Computed values

- 2×1 Si(001) surface (clean except at the reaction site), band of the bend of GeH bonded to three Si (2 modes per cell) at the reacting site before the step Cl* + H* → HCl(g) (at neighbouring atoms of two dimers in one row (Si-Cl and Ge-H)), in-plane cell area of 2.4 nm²: DFT (PBEsol) intensity-weighted average harmonic wavenumber 525 cm-1
- Cl-terminated m-HfO2(-111) (9.2 Cl nm⁻²), reaction Hf* + 4 Cl* + 2 CO(g) → Hf vacancy + HfCl4(CO)2(g) at a top Hf atom (originally bonded to 4 O and 3 Cl), surface area of 1.31 nm² per cell: r²SCAN+rVV10 (remark: not checked against measurements; includes the strain of a crowded layer; may include a rearrangement of the surface) overall reaction energy per removed atom 0.87 eV
- vacancy-compensated Pbcn-HfO2 containing 12.5 at.% Al and 6.25 at.% Ce on a cation basis with 3.12% of its O sites empty, 0 GPa, Hf26Al4Ce2O62 quasirandom supercell, single configuration: HSE06 on r²SCAN+rVV10 geometries (remark: not checked against measurements) energy relative to the polar o-phase (Pca2_1) -4.0 meV per formula unit
- clean (110)-oriented NiAl surface, H2 adsorbed, A = 0.92 nm² per cell: RPBE//r²SCAN+rVV10 (remark: not checked against measurements) ΔE_ads for the molecularly adsorbed state (negative = stable) 0.29 eV
- amorphous ternary oxide containing gallium and zinc in a mole ratio of 1 to 2, Zn atom (bonded to 4 O; 3.67 Å from the defect) at interstitial H (charge -1; as H on metal; nearest metals Zn at 1.6 Å, Zn at 1.8 Å, Ga at 2.8 Å, Ga at 2.9 Å and Ga at 3.1 Å): HSE06 on r²SCAN geometries (remark: such values missed their lab check; a learned potential made the glass; usually not the lowest form at this charge; the sign means little, as η is near 1) ⁶⁷Zn quadrupolar coupling constant C_Q -6.4 MHz
- amorphous ternary oxide containing gallium and zinc in a mole ratio of 2 to 1, O atom (bonded to 2 Ga and 2 Zn; 3.98 Å from the defect) at an O vacancy (charge 0; the missing O was bonded to 3 Ga; nearest metals Ga at 1.4 Å, Ga at 1.6 Å, Ga at 2.3 Å, Zn at 3.2 Å and Ga at 3.3 Å): DFT (r2SCAN) (remark: such values missed their lab check; a learned potential made the glass) electric quadrupole coupling constant C_Q of the O-17 nucleus 2.52 MHz, EFG tensor asymmetry 0.85
- the gas-phase dissociative electron attachment e⁻ + GeMe3(NCO) → GeMe2(NCO)⁻ + CH3: PBE0-D3(BJ)//ωB97X-D3(BJ) (remark: not checked against measurements) Eth (thermochemical, 0 K) 1.36 eV
- aqueous cleavage of the Si-C bond of Si(OH)3-C2H5 (a cluster model of a low-k film, as made or after a plasma) by HF, 3 further explicit waters, etchant at 1 mol/L, an alternative to the lowest path found, dissociative path: r²SCAN-D4/SMD//B3LYP-D4 (remark: this method missed its lab check; a structure keeps a stray imaginary mode) effective activation Gibbs energy at 25 °C (maximum rise above the lowest preceding minimum, reactants included) 151.0 kJ mol⁻¹